{"formula": "Mn3Pt2", "sg": "P4/mmm, No. 123", "case": "ε_[100] = +2%, uniaxial", "xc": "r2SCAN", "remark": "not the ground state", "electronic density of states near the Fermi level (within about 0.2 eV) [states/eV per atom]": 0.387, "spin polarization around the Fermi energy [%]": -35.24, "largest local spin magnetic moment μ_spin [Bohr magnetons]": 4.197}
{"formula": "NbPt2", "sg": "Immm, No. 71", "xc": "r2SCAN+SOC", "electronic density of states near the Fermi level (within about 0.2 eV) [states/eV per atom]": 0.530, "average Fermi velocity [10⁵ m/s]": 6.102}
{"formula": "Ti4Cr", "sg": "I4/m", "xc": "HSE06", "electronic density of states near the Fermi level (within about 0.2 eV) [states/eV per atom]": 0.724}
{"formula": "NiAl3", "sg": "C2/m", "case": "+2% uniaxial strain along [100]", "xc": "LDA", "electronic density of states near the Fermi level (within about 0.2 eV) [states/eV per atom]": 0.468, "average Fermi velocity [10⁵ m/s]": 6.859, "strain energy per atom [meV atom⁻¹]": 0.300, "longitudinal stress in uniaxial tension (+) or compression (−) [GPa]": 0.571}
{"formula": "AgAu", "sg": "Fd-3m, No. 227", "xc": "WC", "remark": "doubtful", "electronic density of states near the Fermi level (within about 0.2 eV) [states/eV per atom]": 0.310}
{"formula": "Mo3Nb5", "sg": "P4/mmm, No. 123", "case": "pressure: 3 GPa", "xc": "r2SCAN+SOC", "electronic density of states near the Fermi level (within about 0.2 eV) [states/eV per atom]": 0.737}
{"formula": "B2 RuTi", "sg": "Pm-3m, No. 221", "xc": "vdW-DF2", "electronic density of states near the Fermi level (within about 0.2 eV) [states/eV per atom]": 0.300, "average Fermi velocity [10⁵ m/s]": 6.449}
{"formula": "InScCu4", "sg": "F-43m", "xc": "vdW-DF2", "electronic density of states near the Fermi level (within about 0.2 eV) [states/eV per atom]": 0.119}
{"formula": "Y3Ag2Al", "sg": "P4/mmm", "xc": "HSE06", "electronic density of states near the Fermi level (within about 0.2 eV) [states/eV per atom]": 0.425}
{"formula": "AgFe2Ni3", "sg": "P4/mmm, No. 123", "xc": "r2SCAN", "remark": "doubtful: it relaxed to a cell whose proportions differ from the given one's by over 8%", "electronic density of states near the Fermi level (within about 0.2 eV) [states/eV per atom]": 0.665, "spin polarization around the Fermi energy [%]": -58.33, "arithmetic mean of the Voigt and Reuss shear moduli [GPa]": 50.95, "modulus of elasticity (Hill average) [GPa]": 138.3, "second-order elastic constant C11 [GPa]": 233.7, "second-order elastic constant C12 [GPa]": 84.92}
{"formula": "face-centered cubic Pd", "xc": "LDA", "electronic density of states near the Fermi level (within about 0.2 eV) [states/eV per atom]": 2.144, "average Fermi velocity [10⁵ m/s]": 3.009, "free-carrier plasma energy averaged over all directions [eV]": 7.636, "bulk resistivity × MFP, directional mean [10⁻¹⁶ Ω m²]": 3.990, "lab value": "plasma energy 5.5 eV"}
{"formula": "Pd5Sn", "sg": "C2/m, No. 12", "case": "biaxially strained by +3% in the (010) plane, cell otherwise fixed", "xc": "HSE06", "electronic density of states near the Fermi level (within about 0.2 eV) [states/eV per atom]": 0.385, "strain energy per atom [meV atom⁻¹]": 27.69, "mean in-plane stress σ_∥ (positive = tensile) [GPa]": 8.637}
{"formula": "TaPt2S3Se3", "sg": "P3m1", "case": "-2.4% uniaxial strain along [1-100], other dimensions held", "xc": "HSE06+D3(BJ)", "electronic density of states near the Fermi level (within about 0.2 eV) [states/eV per atom]": 0.190, "strain energy per atom [meV atom⁻¹]": 6.535, "longitudinal stress in uniaxial tension (+) or compression (−) [GPa]": -4.785}
{"formula": "CN3Nb4", "sg": "P-3m1, No. 164", "xc": "r2SCAN", "electronic density of states near the Fermi level (within about 0.2 eV) [states/eV per atom]": 0.283}
{"formula": "Ta2V", "sg": "P-3m1, No. 164", "xc": "r2SCAN", "electronic density of states near the Fermi level (within about 0.2 eV) [states/eV per atom]": 1.460, "average Fermi velocity [10⁵ m/s]": 3.333, "free-carrier plasma energy averaged over all directions [eV]": 6.388, "Drude ħω_p (ab-plane component) [eV]": 6.172, "intraband plasma energy for polarisation parallel to the c axis [eV]": 6.799, "bulk resistivity × MFP, directional mean [10⁻¹⁶ Ω m²]": 5.623}
{"formula": "L12 NbRh3", "case": "biaxially strained by -2% in the (111) plane", "xc": "HSE06", "electronic density of states near the Fermi level (within about 0.2 eV) [states/eV per atom]": 0.350, "average Fermi velocity [10⁵ m/s]": 7.129, "strain energy per atom [meV atom⁻¹]": 24.55, "mean in-plane stress σ_∥ (positive = tensile) [GPa]": -14.38}
{"formula": "Si4CGe3", "sg": "Amm2", "case": "at 6 GPa", "xc": "r2SCAN", "electronic density of states near the Fermi level (within about 0.2 eV) [states/eV per atom]": 0.055}
{"formula": "B2 AlRh", "case": "biaxially strained by -3% in the (110) plane", "xc": "LDA", "electronic density of states near the Fermi level (within about 0.2 eV) [states/eV per atom]": 0.301, "average Fermi velocity [10⁵ m/s]": 5.236, "strain energy per atom [meV atom⁻¹]": 33.95, "mean in-plane stress σ_∥ (positive = tensile) [GPa]": -15.07}
{"formula": "Co2P2Zr", "sg": "P-3m1, No. 164", "case": "under uniaxial strain of +3% in the [11-20] direction, other dimensions fixed", "xc": "LDA", "electronic density of states near the Fermi level (within about 0.2 eV) [states/eV per atom]": 0.861}
{"formula": "L12 GeNi3", "sg": "Pm-3m, No. 221", "xc": "LDA", "remark": "doubtful: the average over energy may be far from the value at the Fermi level itself, and can even change the other way", "electronic density of states near the Fermi level (within about 0.2 eV) [states/eV per atom]": 0.563}
{"formula": "Al2N2NbTi3", "sg": "P3m1, No. 156", "xc": "PBEsol", "electronic density of states near the Fermi level (within about 0.2 eV) [states/eV per atom]": 0.470, "arithmetic mean of the Voigt and Reuss shear moduli [GPa]": 120.8, "modulus of elasticity (Hill average) [GPa]": 293.9, "second-order elastic constant C11 [GPa]": 321.1, "second-order elastic constant C12 [GPa]": 92.39, "second-order elastic constant C13 [GPa]": 103.7}
{"formula": "PdPt3S4", "sg": "C2/m, No. 12", "xc": "optB88-vdW", "electronic density of states near the Fermi level (within about 0.2 eV) [states/eV per atom]": 0.473}
{"formula": "Pd2SrZr", "sg": "P4/mmm, No. 123", "case": "biaxially strained by -1.5% in the (001) plane, cell otherwise fixed", "xc": "PBEsol+SOC", "electronic density of states near the Fermi level (within about 0.2 eV) [states/eV per atom]": 0.670}
{"formula": "Co3Ni2Pd", "sg": "P-6m2, No. 187", "case": "biaxially strained by -0.5% in the (11-20) plane", "xc": "optB88-vdW", "electronic density of states near the Fermi level (within about 0.2 eV) [states/eV per atom]": 1.104, "spin polarization around the Fermi energy [%]": -71.37, "largest local spin magnetic moment μ_spin [Bohr magnetons]": 1.749}
{"formula": "MoP2", "sg": "C2/m, No. 12", "case": "lattice parameters set to NbP2 values", "xc": "PBEsol", "electronic density of states near the Fermi level (within about 0.2 eV) [states/eV per atom]": 0.341}
{"formula": "LaMo2Si2C", "sg": "P4/mmm", "case": "+1.6% uniaxial strain along [110]", "xc": "r2SCAN", "electronic density of states near the Fermi level (within about 0.2 eV) [states/eV per atom]": 0.434, "strain energy per atom [meV atom⁻¹]": 3.281, "longitudinal stress in uniaxial tension (+) or compression (−) [GPa]": 3.982}
{"formula": "La2Ni2Y", "sg": "Cmmm, No. 65", "xc": "PBEsol", "electronic density of states near the Fermi level (within about 0.2 eV) [states/eV per atom]": 0.818, "arithmetic mean of the Voigt and Reuss shear moduli [GPa]": 16.15, "modulus of elasticity (Hill average) [GPa]": 44.30, "free-carrier plasma energy averaged over all directions [eV]": 3.104, "bulk resistivity × MFP, directional mean [10⁻¹⁶ Ω m²]": 19.84, "ν (Hill average)": 0.371}
{"formula": "GaLaZn", "sg": "Ima2, No. 46", "xc": "PBEsol", "electronic density of states near the Fermi level (within about 0.2 eV) [states/eV per atom]": 0.485, "arithmetic mean of the Voigt and Reuss shear moduli [GPa]": 42.21, "modulus of elasticity (Hill average) [GPa]": 103.5, "free-carrier plasma energy averaged over all directions [eV]": 2.350, "bulk resistivity × MFP, directional mean [10⁻¹⁶ Ω m²]": 35.73, "ν (Hill average)": 0.225}
{"formula": "Sr2ScWS3O3", "sg": "Cm", "xc": "PBEsol", "remark": "doubtful: a missing or small moment may come from starting with too little spin, or none", "electronic density of states near the Fermi level (within about 0.2 eV) [states/eV per atom]": 0.254}
{"formula": "SrScSb", "sg": "I4/mmm", "xc": "HSE06", "electronic density of states near the Fermi level (within about 0.2 eV) [states/eV per atom]": 0.873, "arithmetic mean of the Voigt and Reuss shear moduli [GPa]": 27.78, "modulus of elasticity (Hill average) [GPa]": 69.57, "second-order elastic constant C11 [GPa]": 87.62, "second-order elastic constant C12 [GPa]": 33.39, "second-order elastic constant C13 [GPa]": 22.29}
{"formula": "PbPdPt", "sg": "C2/m, No. 12", "xc": "LDA", "electronic density of states near the Fermi level (within about 0.2 eV) [states/eV per atom]": 0.373}
{"formula": "ordered Si0.5Sn0.5", "sg": "P3m1, No. 156", "case": "biaxially strained by +1.2% in the (10-10) plane", "xc": "vdW-DF-cx", "electronic density of states near the Fermi level (within about 0.2 eV) [states/eV per atom]": 0.193}